formula, symmetry, functional, result
CsCeScS5, No. 63, r2SCAN+rVV10, EFG tensor eigenvalue Vzz for Cs 5.94 ×10²¹ V/m²; ηQ(Cs) 0.02; magnitude of e²qQ/h at the Cs site 0.493 MHz; highest NQR transition frequency for Cs 0.106 MHz; EFG tensor eigenvalue Vzz for Sc -1.25 ×10²¹ V/m²; ηQ(Sc) 0.43
MgPd14Bi, No. 123, r2SCAN, EFG tensor eigenvalue Vzz for Mg -0.35 ×10²¹ V/m²; ηQ(Mg) 0.00; magnitude of e²qQ/h at the Mg site 1.69 MHz; highest NQR transition frequency for Mg 0.507 MHz; EFG tensor eigenvalue Vzz for Bi -5.64 ×10²¹ V/m²; ηQ(Bi) 0.00